| crystal | system | functional | remark | infrared intensity (per cell, field normal to the surface) [km/mol] |
|---|---|---|---|---|
| Si(100)-(2×1), with one H on each dimer atom | band of the symmetric C-H stretch of CH3 bonded to C (one mode per cell) at the reacting site after the step Si-H* + Si(nPr)Cl3 → Si-Si(nPr)Cl2* + HCl, 1.2 nm² cell | r2SCAN+rVV10 | not checked against measurements; this method's intensities are noisy on Si and Ge, and weak ones by twofold or more; the product may have lower forms | 8.6 |
| OH-terminated α-cristobalite SiO₂(101) with 4.9 single Si-OH groups per nm² | band of the Si-O stretch of OH bonded to Si (mixed with the motion of the slab's own bonds; the higher in wavenumber of 2 such; one mode per cell) at the reacting site after the step O-H* + SiMe2(NMe2)2 → O-SiMe(NMe2)2* + CH4, cell covering 1.6 square nanometres | PBEsol | not checked against measurements; the product may have lower forms | 27 |